Compound & Symmetry & System & Theory & Remark & Surface energy σ [J m-2] \\
\hline
GaIr2O6 & P42/mnm & (210) surface & r²SCAN & - & 1.88 \\
PtReN2 (platinum rhenium nitride) & P63/mmc & (10-11) surface & GGA-PBEsol & - & 2.70 \\
Na3VO4 (sodium vanadium oxide) & P-1 & (101) surface & r²SCAN & - & 0.41 \\
intermetallic VFeBi(100) surface & F-43m & - & r²SCAN & - & 1.00 \\
Sr4Zn2Ta2O11 (strontium zinc tantalum oxide) & Cm & (11-1) surface & r²SCAN & - & 0.76 \\
intermetallic ScCu4Au(311) surface & F-43m & - & r²SCAN & - & 1.66 \\
Mg3In28CrN32 (magnesium indium chromium nitride) & P3m1 & (11-20) surface, no spin & r²SCAN & - & 1.59 \\
ZrTiSi & I4/mmm & (114) surface & GGA-PBEsol & - & 2.25 \\
Sc6GeS3(100) surface & P21/m & - & r2SCAN+rVV10 & - & 1.24 \\
intermetallic Ni5Ga2Al(221) surface & Cmmm & no spin & r²SCAN & - & 1.70 \\
NaCa2Mg8Rh4 & I4/mmm & (301) surface & r²SCAN & perhaps lowered by a distortion & 0.92 \\
Cs3SbS4(230) surface & Pnma & - & r2SCAN+rVV10 & perhaps lowered by a distortion & 0.31 \\